Task: estimate the PW6B95-D3(BJ)//ωB97X-D3(BJ) result for the post-reaction complex of the ligand exchange Ta(CH3)3Cl2 + AlH3 → TaH(CH3)2Cl2 + AlH2(CH3) in the gas phase (singlet state) (remark: not checked against measurements).
Answer: enthalpy at 298 K relative to the separated reactants -121.5 kJ/mol

Q: What does PW6B95-D3(BJ)//ωB97X-D3(BJ) give for the reactant complex of the gas-phase ligand exchange Ir(acac)(CO)2 + AlH3 → IrH(CO)2 + AlH2(acac) (singlet; acac: acetylacetonate) (remark: not checked against measurements)?
A: The enthalpy at 298 K relative to the separated reactants is -70.9 kJ/mol.

Q: What does ωB97M-V//ωB97X-D3(BJ) give for the pre-abstraction complex for RuOF4 + SiCl3 → RuOF3 + SiCl3F (gas phase) (multiplicity = 2) (remark: not checked against measurements)?
A: The enthalpy at 298 K relative to the separated reactants is -10.7 kJ/mol.

Task: estimate the r2SCAN-D4//ωB97X-D3(BJ) result for an intermediate of the gas-phase ligand exchange Mo(CH2CHCH2)Cp(CO)2 + AlH3 → MoHCp(CO)2 + AlH2(CH2CHCH2) (singlet, with both the old and the new bonds) (remark: not checked against measurements).
Answer: enthalpy at 298 K relative to the separated reactants -54.7 kJ/mol

Q: What does PW6B95-D3(BJ)//ωB97X-D3(BJ) give for the encounter complex in the gas-phase protolytic reaction of WOF4 with CH3OH yielding WO(CH3O)F3 and HF (singlet state) (remark: not checked against measurements)?
A: The enthalpy at 298 K relative to the separated reactants is -82.8 kJ/mol.

Task: estimate the r2SCAN-D4//ωB97X-D3(BJ) result for the product complex of the gas-phase protolysis Ir(EtCp)(cod) + HI → Ir(cod)I + EtCpH (singlet; EtCpH: 1-ethylcyclopentadiene, cod: 1,5-cyclooctadiene) (remark: not checked against measurements).
Answer: enthalpy at 298 K relative to the separated reactants -53.3 kJ/mol

Task: estimate the PW6B95-D3(BJ)//ωB97X-D3(BJ) result for the reactant complex of the gas-phase ligand exchange Al(CH3)2Cl + SiH2Cl2 → Al(CH3)Cl2 + SiH2ClCH3 (singlet) (remark: not checked against measurements).
Answer: enthalpy at 298 K relative to the separated reactants -33.8 kJ/mol

Q: What does r2SCAN-D4//ωB97X-D3(BJ) give for the product complex of the gas-phase protolysis Al(N(CH3)2)3 + HI → Al(N(CH3)2)2I + HN(CH3)2 (singlet state) (remark: not checked against measurements)?
A: The enthalpy at 298 K relative to the separated reactants is -193.1 kJ/mol.

Task: estimate the r2SCAN-D4//ωB97X-D3(BJ) result for the encounter complex in the gas-phase formation of Si(OH)(OSiH3)2(SCH2CH3) from CH3CH2SH and Si(O)(OSiH3)2 (singlet; second reactant: a molecular model of a silanone, which is an Si=O; surface modeled: silica) (remark: not checked against measurements).
Answer: enthalpy at 298 K relative to the separated reactants -91.9 kJ/mol

Task: estimate the PW6B95-D3(BJ)//ωB97X-D3(BJ) result for the product complex of the gas-phase reaction Mo(N(CH3)2)4 + HOSiH2OSiH2OH → Mo(OSiH2OSiH2OH)(N(CH3)2)3 + HN(CH3)2 (singlet; second reactant: a molecular model of a pair of neighbouring silanols; surface modeled: silica) (remark: not checked against measurements).
Answer: enthalpy at 298 K relative to the separated reactants -100.4 kJ/mol

Task: estimate the ωB97M-V//ωB97X-D3(BJ) result for the entrance-channel complex of the gas-phase RhH(CO)4 + AlCl3 → RhCl(CO)4 + AlHCl2 exchange reaction (singlet state) (remark: not checked against measurements).
Answer: enthalpy at 298 K relative to the separated reactants -69.5 kJ/mol

Task: estimate the PBE0-D3(BJ)//ωB97X-D3(BJ) result for the reactant complex of the gas-phase oxidative addition Co(CO)3 + CH3CH2I → Co(C2H5)I(CO)3 (doublet) (remark: not checked against measurements).
Answer: enthalpy at 298 K relative to the separated reactants -60.5 kJ/mol

Task: estimate the PBE0-D3(BJ)//ωB97X-D3(BJ) result for the product complex of the gas-phase silylation Ti(N(CH3)2)4 + SiH4 → Ti(N(CH3)2)3(SiH3) + HN(CH3)2 (singlet state) (remark: not checked against measurements).
Answer: enthalpy at 298 K relative to the separated reactants 32.6 kJ/mol

Task: estimate the PW6B95-D3(BJ)//ωB97X-D3(BJ) (ωB97X-V for some structures) result for the product complex of the gas-phase oxygen transfer Ru(C6H6) + N2O → RuO(C6H6) + N2 (on the triplet surface) (remark: not checked against measurements).
Answer: enthalpy at 298 K relative to the separated reactants -285.0 kJ/mol

Q: What does PBE0-D3(BJ)//ωB97X-D3(BJ) give for the prereaction complex for the Si(CH3)3(NHSi(OSiH3)3) + CH3OH channel of the gas-phase Si(CH3)3(OCH3) + Si(NH2)(OSiH3)3 reaction (singlet; second reactant: a molecular model of an amino group on oxide; surface modeled: silicon oxynitride) (remark: not checked against measurements)?
A: The enthalpy at 298 K relative to the separated reactants is -31.1 kJ/mol.

Task: estimate the PBE0-D3(BJ)//ωB97X-D3(BJ) result for the post-reaction complex of the ligand exchange RhCl3 + AlH(CH3)2 → RhHCl2 + Al(CH3)2Cl in the gas phase (singlet state) (remark: not checked against measurements; a ground state's spin is unsure).
Answer: enthalpy at 298 K relative to the separated reactants -409.2 kJ/mol

Task: estimate the ωB97M-V//ωB97X-D3(BJ) result for the reactant complex of the gas-phase insertion SiHCl3 + SiH2 → SiH3SiCl3 (singlet) (remark: not checked against measurements).
Answer: enthalpy at 298 K relative to the separated reactants -29.2 kJ/mol

Q: What does ωB97M-V//ωB97X-D3(BJ) give for an intermediate of the gas-phase ligand exchange AlF3 + BH3 → AlHF2 + BH2F (singlet, with both the old and the new bonds) (remark: not checked against measurements)?
A: The enthalpy at 298 K relative to the separated reactants is -84.4 kJ/mol.

Q: What does PW6B95-D3(BJ)//ωB97X-D3(BJ) give for the product complex of the gas-phase reaction Hf(CH3O)(MeCp)2(CH3) + cyclo[NHSiH2NHSiH2] → Hf(cyclo[NSiH2NHSiH2])(MeCp)2(CH3) + CH3OH (singlet; second reactant: a molecular model of a silazane ring of two Si; surface modeled: silicon nitride) (remark: not checked against measurements; a structure keeps a stray imaginary mode)?
A: The enthalpy at 298 K relative to the separated reactants is -3.6 kJ/mol.

Task: estimate the ωB97M-V//ωB97X-D3(BJ) result for an intermediate of the gas-phase silylation Ir(CH2CHCHCH2)Cp + SiH4 → Ir(CH2CHCHCH2)(SiH3) + CpH (singlet state, reacting bonds present: old Ir–C and new Ir–Si only) (remark: not checked against measurements).
Answer: enthalpy at 298 K relative to the separated reactants -59.1 kJ/mol

Q: What does ωB97M-V//ωB97X-D3(BJ) give for the pre-abstraction complex for IrCl3 + SiH3 → IrCl2 + SiH3Cl (gas phase) (spin-3/2 state) (remark: not checked against measurements; strong spin-orbit coupling is left out)?
A: The enthalpy at 298 K relative to the separated reactants is -213.7 kJ/mol.

Task: estimate the PBE0-D3(BJ)//ωB97X-D3(BJ) result for the reactant complex of the gas-phase ligand exchange Ru(Me-amd)2(CO)2 + AlH3 → RuH(Me-amd)(CO)2 + AlH2(Me-amd) (singlet; Me-amd: N,N'-dimethylacetamidinate) (remark: not checked against measurements).
Answer: enthalpy at 298 K relative to the separated reactants -119.7 kJ/mol

Task: estimate the PBE0-D3(BJ)//ωB97X-D3(BJ) result for the reactant complex of the gas-phase protolysis SiHCl3 + HN(CH3)2 → SiCl3N(CH3)2 + H2 (singlet) (remark: not checked against measurements).
Answer: enthalpy at 298 K relative to the separated reactants -31.2 kJ/mol

Task: estimate the PBE0-D3(BJ)//ωB97X-D3(BJ) result for the reactant complex of the gas-phase reaction HfCp2Cl2 + SiH3NHSiH3 → Hf(N(SiH3)2)CpCl2 + CpH (singlet; second reactant: a molecular model of an imide bridge; surface modeled: silicon nitride) (remark: not checked against measurements).
Answer: enthalpy at 298 K relative to the separated reactants -29.8 kJ/mol

Task: estimate the PBE0-D3(BJ)//ωB97X-D3(BJ) result for the reactant complex (RC) of MoCl5(g) + Si(OH)2(OSiH3)2(g) → Mo(OSi(OH)(OSiH3)2)Cl4(g) + HCl(g) (doublet; second reactant: a molecular model of a geminal silanol; surface modeled: silica) (remark: not checked against measurements).
Answer: enthalpy at 298 K relative to the separated reactants -69.6 kJ/mol

Q: What does ωB97M-V//ωB97X-D3(BJ) give for the post-reaction complex of the ligand exchange VOCl3 + Zn(C2H5)2 → VO(C2H5)Cl2 + Zn(C2H5)Cl in the gas phase (singlet state) (remark: not checked against measurements)?
A: The enthalpy at 298 K relative to the separated reactants is -100.7 kJ/mol.

Q: What does r2SCAN-D4//ωB97X-D3(BJ) give for the reactant complex of the gas-phase oxidative addition Ir(MeCp) + H2O → IrH(MeCp)(OH) (on the triplet surface) (remark: not checked against measurements; strong spin-orbit coupling is left out)?
A: The enthalpy at 298 K relative to the separated reactants is -90.1 kJ/mol.

Q: What does ωB97M-V//ωB97X-D3(BJ) give for an intermediate of the gas-phase reaction Al(CH3CH(CH3)O)(CH3)2 + cyclo[OSiH2OSiH2OSiH2OSiH2] → Al(OSiH2OSiH2OSiH2OSiH2OCH(CH3)2)(CH3)2 (singlet, with both the old and the new bonds; second reactant: a molecular model of a siloxane ring of four Si; surface modeled: silica) (remark: not checked against measurements)?
A: The enthalpy at 298 K relative to the separated reactants is -98.0 kJ/mol.

Q: What does r2SCAN-D4//ωB97X-D3(BJ) give for the reactant complex of the gas-phase reaction Al(CH3CH(CH3)O)(CH3)2 + Si(O)(OSiH3)3 → Al(CH3C(CH3)O)(CH3)2 + Si(OH)(OSiH3)3 (doublet; second reactant: a molecular model of a non-bridging oxygen, which is an Si-O radical; surface modeled: silica) (remark: not checked against measurements)?
A: The enthalpy at 298 K relative to the separated reactants is -291.8 kJ/mol.

Task: estimate the PW6B95-D3(BJ)//ωB97X-D3(BJ) result for the prereaction complex for the Si(OSiH3)3(OOSiCl2(CH2CH2CH3)) + HCl channel of the gas-phase SiCl3(CH2CH2CH3) + Si(OOH)(OSiH3)3 reaction (singlet; second reactant: a molecular model of a hydroperoxide; surface modeled: silica) (remark: not checked against measurements).
Answer: enthalpy at 298 K relative to the separated reactants -29.1 kJ/mol

Q: What does PW6B95-D3(BJ)//ωB97X-D3(BJ) give for an intermediate of the gas-phase ligand exchange Ru(EtCp)2 + AlCl3 → Ru(EtCp)Cl + Al(EtCp)Cl2 (in the singlet state, with the new bonds and those yet to be cleaved) (remark: not checked against measurements)?
A: The enthalpy at 298 K relative to the separated reactants is 37.7 kJ/mol.

Task: estimate the r2SCAN-D4//ωB97X-D3(BJ) result for the reactant complex of the gas-phase oxidative addition MoHCp(CO)2 + NH3 → MoH2(NH2)Cp(CO)2 (singlet state) (remark: not checked against measurements).
Answer: enthalpy at 298 K relative to the separated reactants -128.8 kJ/mol